Calculated properties

Calculations on an a-B<sub>0.9</sub>Y<sub>0.1</sub>O<sub>0.91</sub>N<sub>0.39</sub>/GaN gate stack with r2SCAN with hybrid band edges (remark: a learned potential made the glass; this method failed a lab check: barrier for electrons) yield a conduction band offset (B<sub>0.9</sub>Y<sub>0.1</sub>O<sub>0.91</sub>N<sub>0.39</sub> relative to GaN) of 3.608 eV.
With r2SCAN+rVV10, we obtain for P-6m2 MoP (10-10) deposited on P4<sub>2</sub>/mnm SnO<sub>2</sub> (100) a smallest cross-interface atomic separation of 1.59 Å and an interface dipole Δ of -1.00 eV.
With r2SCAN+rVV10, we obtain for P6<sub>3</sub>mc BeO (11-20) deposited on Fm-3m VN (100) (remark: an idealized interface; this method failed its lab check) an inverse interface capacitance (electronic response only) of 3.4 m²/F and a clamped-ion equivalent oxide thickness change ΔEOT of 1.2 Å.
Calculations on Ni3Cd on amorphous HfO2 with r²SCAN (remark: a learned potential made the glass) yield a vacuum WF of the gate electrode with the dielectric removed of 3.977 eV and an unrelaxed W<sub>sep</sub> of 1.022 J m⁻².
Calculations on 4H-SiC (000-1) with a ZrC overlayer with r2SCAN with HSE06 band edges (remark: this method failed its lab check) yield an n-type Schottky barrier height of 1.72 eV and a p-type Schottky barrier height of 1.42 eV.
With r2SCAN with HSE06 band edges, we obtain for AlSb (001) with a Nb<sub>3</sub>Te overlayer (remark: this method failed its lab check) an n-type Schottky barrier height of 1.20 eV and a p-type Schottky barrier height of 0.37 eV.
Calculations on amorphous P0.9Ti0.1O2.45 on Ge7Sn with r²SCAN (remark: a learned potential made the glass; this method failed its lab check) yield a density of the dielectric of 1.925 g/cc and a high-frequency dielectric constant of the insulator of 2.111.
Calculations on a Pm-3m BaZrO<sub>3</sub> (100)/Im-3 IrP<sub>3</sub> (100) junction with r2SCAN+rVV10 with HSE06 band edges yield a valence band offset ΔE<sub>v</sub> (positive if lower in IrP<sub>3</sub>) of -2.77 eV and a conduction band offset ΔE<sub>c</sub> (positive if lower in IrP<sub>3</sub>) of 1.21 eV.